First-principles data

Calculations on the band of the O-H stretch of weakly hydrogen-bonded OH bonded to Si (mixed with the O-H stretch of hydrogen-bonded OH bonded to Si; one mode per cell) at the reacting site before the step O-H* + O-Si(nPr)Cl2* → (O)2Si(nPr)Cl* + HCl (earlier: Si(nPr)Cl3 binds at O-H and loses Cl as HCl) on a-SiO₂ (4.1 OH/nm²) (1.5 nm² cell) with PBEsol (remark: not checked against measurements; one small patch, and a learned potential made the glass; rough, from few k-points) yield an IR band intensity per simulation cell (sum over both field directions parallel to the surface) of 630 km/mol.